Computed values

With r2SCAN+rVV10, we obtain for single Sb atom on a freestanding 1L graphene sheet with no defects (where it lands, in a periodic sheet of 72 atoms) a work function of the atom-bearing side of 4.31 eV.

With r2SCAN+rVV10, we obtain for initially bare CoSi2(111), ending in a Si-Co-Si trilayer, after adsorbing 16.4 F per nm² (1.10 nm² cell) (remark: a rebuilt layer, which a real surface needn't reach; r2SCAN+rVV10's magnetism here may be an artefact) a Φ of 6.57 eV and a work-function difference, modified minus unmodified surface of 1.23 eV.

Calculations on an Ir(110) substrate with a pseudomorphic Co coating (2 monolayers) with r2SCAN+rVV10 yield a WF of 4.36 eV, a minimum interatomic distance between the first monolayer and substrate Ir of 2.69 Å, a QTAIM (Bader) charge per atom of the first layer of 0.24 e, a surface-layer spin moment per atom, magnitude, from Hirshfeld analysis of 2.00 μB and a d-band center of the topmost atomic layer (E_F = 0) of -1.75 eV.

With rev-vdW-DF2, we obtain for an adlayer of atomic H on Si-terminated MnP-type RhSi(011) (axes b < a < c) (1.58 nm² cell) an electron work function at a surface coverage of 24.0 nm⁻² of 4.45 eV and a Δq_Bader per adsorbate (mean, negative for electron gain) at 24.0 nm⁻² of -0.21 e.

Calculations on C6H6* on Mo(321) (1.67 nm² cell) with rev-vdW-DF2 yield an electron work function at a surface coverage of 0.6 nm⁻² of 4.10 eV, a Δq_Bader per adsorbate (mean, negative for electron gain) at 0.6 nm⁻² of -1.07 e, an electron work function at a surface coverage of 1.2 nm⁻² of 3.82 eV, a Δq_Bader per adsorbate (mean, negative for electron gain) at 1.2 nm⁻² of -1.11 e, an electron work function at a surface coverage of 1.8 nm⁻² of 3.59 eV and a Δq_Bader per adsorbate (mean, negative for electron gain) at 1.8 nm⁻² of -1.15 e.

With rev-vdW-DF2, we obtain for Cu adatom on free-standing 1H-TaS2 monolayer with a Ta monovacancy (where it lands, in a periodic sheet of 47 atoms) a work function of the atom-bearing side of 5.95 eV.

With rev-vdW-DF2, we obtain for an adlayer of dmbd on Ru(0001) (1.59 nm² cell, dmbd: 2,3-dimethylbutadiene) an electron work function at a surface coverage of 2.5 nm⁻² of 3.55 eV and a Δq_Bader per adsorbate (mean, negative for electron gain) at 2.5 nm⁻² of -0.63 e.

With rev-vdW-DF2, we obtain for Cp/Rh(111) (1.57 nm² cell) an electron work function at a surface coverage of 2.5 nm⁻² of 3.81 eV, a Δq_Bader per adsorbate (mean, negative for electron gain) at 2.5 nm⁻² of -0.25 e, an electron work function at a surface coverage of 3.2 nm⁻² of 3.68 eV and a Δq_Bader per adsorbate (mean, negative for electron gain) at 3.2 nm⁻² of -0.27 e.

Calculations on an Al(100) substrate with a pseudomorphic Co coating (1 monolayer) with r2SCAN+rVV10 yield a WF of 4.14 eV, a minimum interatomic distance between the first monolayer and substrate Al of 2.51 Å, a surface-layer spin moment per atom, magnitude, from Hirshfeld analysis of 1.72 μB and a d-band center of the topmost atomic layer (E_F = 0) of -1.58 eV.

With rev-vdW-DF2, we obtain for the N-terminated (10-11) surface of ε-phase TaN with a layer of adsorbed C atoms (1.12 nm² cell) (remark: the surface itself rearranges) an electron work function at a surface coverage of 11.6 nm⁻² of 5.85 eV and a Δq_Bader per adsorbate (mean, negative for electron gain) at 11.6 nm⁻² of -0.39 e.

Calculations on a free-standing 1.02 nm thick (100) film of Al3Sc (space group Pm-3m) (5 atomic layers, both faces Al-terminated, with 6 F atoms/nm² adsorbed in an ordered layer on the top face) with PBEsol on rescaled r2SCAN geometries (remark: this method missed its lab check on elements' work functions) yield an average work function of the top and bottom surfaces of 4.23 eV.

With r2SCAN+rVV10, we obtain for pseudomorphic Fe on Pd(110) (3 monolayers) (remark: the slab's magnetism may be an artefact) a WF of 4.07 eV, a minimum interatomic distance between the first monolayer and substrate Pd of 2.58 Å, a QTAIM (Bader) charge per atom of the first layer of 0.42 e, a surface-layer spin moment per atom, magnitude, from Hirshfeld analysis of 3.18 μB and a d-band center of the topmost atomic layer (E_F = 0) of -1.36 eV.